Simulation summary

At the HSE06 level, an H atom in an interstitial position near the boundary between orthorhombic Hf0.5Zr0.5O2(100) and amorphous SiO2 (2.3 Å into the orthorhombic Hf0.5Zr0.5O2 from interface 1, bonded to 1 O at charge +1, bonded to 1 Si at charge -1, Fermi level at the VBM of orthorhombic Hf0.5Zr0.5O2, against H2 molecules) (remark: one site in one model; its depth differs with its charge; not checked against measurements) shows a defect formation energy E_f for q = +1 of -2.68 eV and a defect formation energy E_f for q = -1 of 4.30 eV.